When scheelite-type MoPbO4 is calculated with r2SCAN0 (remark: the highest polar mode's), the TO phonon at Γ is 794 cm⁻¹. When tetragonal spinel Mn3O4 is calculated with revPBE+D3 (remark: D3 may have made this false; the highest polar mode's), the TO phonon at Γ is 562 cm⁻¹. We ran rVV10 on rock-salt YbS [Fm-3m] and found that its TO phonon at Γ is 217 cm⁻¹. In the lab, YbS (Fm-3m) shows a zone-centre TO phonon of 195 cm⁻¹ (300 K). When spinel Cr2ZnS4 is calculated with HSEsol (remark: the highest polar mode's), the TO phonon at Γ is 393 cm⁻¹. When Ruddlesden-Popper TiSr2O4 [I4/mmm] is calculated with PBE+D3 (remark: the highest polar mode's), the TO phonon at Γ is 541 cm⁻¹. When chalcopyrite CuGaS2 [I-42d] is calculated with DFT (LDA) (remark: the highest polar mode's), the TO phonon at Γ is 367 cm⁻¹. When B1 CaS is calculated with r2SCAN+D4, the TO phonon at Γ is 233 cm⁻¹. As measured, CaS (Fm-3m) has a zone-centre TO phonon of 229 cm⁻¹. When anti-ReO3 Cu3N is calculated with r2SCAN+D3 (remark: the highest polar mode's), the TO phonon at Γ is 687 cm⁻¹. When calcite-type FeBO3 is calculated with r2SCAN+U, with HSE06's ε∞ (remark: the highest polar mode's), the TO phonon at Γ is 1190 cm⁻¹. We ran revTPSS on gamma-CuBr [F-43m] and found that its TO phonon at Γ is 128 cm⁻¹. When CuBr (F-43m) is measured, the zone-centre TO phonon is 127 cm⁻¹. We ran BEEF-vdW on ZnTe and found that its TO phonon at Γ is 162 cm⁻¹. Experiment gives it a zone-centre TO phonon of 177 cm⁻¹ (zincblende, bulk sample). When rutile-type MnF2 is calculated with PBE+D3 (remark: D3 may have made this false; the highest polar mode's), the TO phonon at Γ is 342 cm⁻¹. When pyrophanite (TiMnO3) [R-3] is calculated with r2SCAN+rVV10 (remark: the highest polar mode's), the TO phonon at Γ is 670 cm⁻¹. We ran r2SCAN+rVV10 on rock-salt LiBr [Fm-3m] and found that its TO phonon at Γ is 176 cm⁻¹. In experiments on it, the zone-centre TO phonon is 170.9 cm⁻¹ (300 K). When rock-salt EuSe [Fm-3m] is calculated with DFT-PBE, the TO phonon at Γ is 133 cm⁻¹. Measurements on it find a zone-centre TO phonon of 127.8 cm⁻¹ (cubic, 300 K, IR measurement). We ran r2SCANh on CsCl-type CsBr [Pm-3m] and found that its TO phonon at Γ is 69.4 cm⁻¹. Experimentally, it has a zone-centre TO phonon of 74 cm⁻¹ (infrared absorption maximum). We ran DFT-PBE on B3 AlP and found that its TO phonon at Γ is 427 cm⁻¹. As measured, it has a zone-centre TO phonon of 54.3 meV. When cubic TiSrO3 [Pm-3m] is calculated with DFT-PBEsol (remark: the highest polar mode's), the TO phonon at Γ is 533 cm⁻¹. We ran r2SCAN+D3 on anatase TiO2 (remark: the highest polar mode's) and found that its TO phonon at Γ is 434 cm⁻¹. We ran r2SCAN+rVV10 on ceria (CeO2) [Fm-3m] and found that its TO phonon at Γ is 276 cm⁻¹. When it is measured, the zone-centre TO phonon is 275 cm⁻¹ (F1u mode). When Mn2ZnO4 [I41/amd] is calculated with r2SCAN+U (remark: the highest polar mode's), the TO phonon at Γ is 615 cm⁻¹. When wurtzite BeO is calculated with RPBE (remark: the highest polar mode's), the TO phonon at Γ is 683 cm⁻¹. When it is measured, the zone-centre TO phonon is 723 cm⁻¹ (wurtzite (bromellite), E1). When ErPO4 [I41/amd] is calculated with BLYP (remark: the highest polar mode's), the TO phonon at Γ is 991 cm⁻¹. We ran BLYP on Co3O4 [Fd-3m] (remark: the highest polar mode's) and found that its TO phonon at Γ is 567 cm⁻¹.